Computed values

According to WC, MgTiVO4 in Cm (remark: not the ground state) has a net magnetic moment μ of 0.3 μB per atom. At the PBEsol level, VFeAs2 in Pmc21 (spins 90° spiral) shows a net magnetic moment μ of 0.0 μB per atom. At the BEEF-vdW level, MnNi5Fe2 in I4/mmm shows a net magnetic moment μ of 1.4 μB per atom. At the r2SCAN level, CoFe in Pnma (at the lattice parameters of CoRh) shows a net magnetic moment μ of 2.4 μB per atom. Experimentally, unstrained CoFe (Pm-3m) has a saturation moment per atom of 2.42 μB (ordered alloy). According to DD-r²SCANH, Na3Mn2BiO6 in C2 (under biaxial strain of +2.25% in the (001) plane) has a net magnetic moment μ of 0.0 μB per atom. At the PBEsol+SOC level, Mg6RuS6O2 in I4/mmm shows a net magnetic moment μ of 0.1 μB per atom. According to PBEsol, Ba3HfMn2O9 in P-3m1 (shear strain of +1.5% between the [0001] and [11-20] directions) has a net magnetic moment μ of 0.0 μB per atom. According to r2SCAN, Pu2Rh2In in P4/mbm has a net magnetic moment μ of 2.0 μB per atom. According to v2-sregTM, MnZn6Ga6 in C2/m has a net magnetic moment μ of 0.2 μB per atom. According to HSE12s, RbCr5S8 in C2/m has a net magnetic moment μ of 1.1 μB per atom. According to r2SCAN, VFe2 in I4/mmm (remark: doubtful) has a net magnetic moment μ of 1.1 μB per atom. According to PBEsol+SOC, MnCrP2 in P63/mmc has a net magnetic moment μ of 0.3 μB per atom. At the LDA level, ZrVS2Se2 in P-6m2 shows a net magnetic moment μ of 0.1 μB per atom. At the r2SCAN level, La2CoCuO6 in R-3 (remark: doubtful) shows a net magnetic moment μ of 0.1 μB per atom. According to PBEsol, CeTeF in P63/mmc has a net magnetic moment μ of 0.3 μB per atom. According to r2SCAN, CdCrSi4O10 in P4/ncc (on the lattice of MgCrSi4O10) has a net magnetic moment μ of 0.2 μB per atom. According to TPSS, MoP2 in Pa-3 has a net magnetic moment μ of 0.7 μB per atom. According to PBEsol, TiCo5 in Cm (+1.5% biaxial strain in (010), no Poisson relaxation) has a net magnetic moment μ of 0.9 μB per atom. At the PBEsol level, NbCo6Cu5 in Cmmm shows a net magnetic moment μ of 0.6 μB per atom. According to PBEsol, Co2Cu4Al in R3m has a net magnetic moment μ of 0.4 μB per atom. According to r²SCAN+SOC, NdScSb in I4/mmm (remark: doubtful: the cells may be in different spin or electronic states, so their differences needn't come from the stated change) has a net magnetic moment μ of 1.3 μB per atom. According to PBEsol, RbPrSe2 in R-3m (+2.4% biaxial strain in (10-10), no Poisson relaxation) has a net magnetic moment μ of 0.5 μB per atom. At the r2SCAN level, Mg2GdAg in I4/mmm (under 4.5 GPa pressure) shows a net magnetic moment μ of 0.0 μB per atom. At the PBEsol+SOC level, CsRb3Gd4O8 in R-3m shows a net magnetic moment μ of 1.7 μB per atom.